Compound; Space group; Method; Mean nearest-neighbour distance of Sn [Å]
Sn₃Si₅C₄; Pm; r2SCAN; 2.482
SnGeSiC; Pmn2₁; r2SCAN; 2.385
SnSi₃C₂Ge₂; Pm; PBE; 2.248